HSEsol gives rock-salt RbCl (space group No. 225) a theoretical smallest direct gap of 6.022 eV. When RbCl (Fm-3m) is measured, the band gap is 8.2 eV (NaCl type).
HSE06@PBE gives In<sub>2</sub>AlP<sub>2</sub>As (space group No. 44) a theoretical smallest direct gap of 1.819 eV.
HSE06@PBE predicts that Mg<sub>2</sub>Te<sub>3</sub>O<sub>8</sub> (space group No. 15) has a theoretical smallest direct gap of 4.832 eV.
HSE06@PBE gives Pb6SiO8 (space group P63mc) (on the lattice of Sn6SiO8) a theoretical smallest direct gap of 2.871 eV.
DFT (PBE) predicts that BaMgAgN (space group No. 216) (remark: doubtful: the gap is so narrow that the bands may be crossed or inverted) has a theoretical smallest direct gap of 0.271 eV.
GW (G₀W₀@PBE) predicts that ScInAl<sub>2</sub>Se<sub>6</sub> (space group No. 146) has a theoretical smallest direct gap of 2.118 eV.
HSE06@PBE predicts that Na<sub>2</sub>GeO<sub>3</sub> (space group No. 36) has a theoretical smallest direct gap of 5.078 eV.
DFT (PBE) gives wurtzite MgO (space group No. 186) a theoretical smallest direct gap of 3.417 eV. Experimentally, MgO (Fm-3m) has a band gap of 7.8 eV (direct).
DFT-LDA gives 1T-HfS<sub>2</sub> (-1.5% biaxial strain in the (0001) plane, other dimensions held) a theoretical smallest direct gap of 1.426 eV.
HSE06@PBE predicts that Sn<sub>5</sub>MgO<sub>6</sub> (space group No. 99) has a theoretical smallest direct gap of 2.010 eV.
WC gives a nanosheet of BiSbSeTe<sub>2</sub> a theoretical smallest direct gap of 1.022 eV.
HSEsol predicts that HfSSe (space group No. 164) has a theoretical smallest direct gap of 1.695 eV.